Calculated properties

According to r2SCAN, Mg-doped Σ13 (510)[001] symmetric tilt grain boundary in fcc Cu (one Cu atom replaced by solute per 0.98 nm² of GB, 2.2 Å from the boundary plane) (remark: this method missed its lab check) has a ΔE_seg (bulk Cu substitutional reference, negative = exothermic segregation) of -0.19 eV.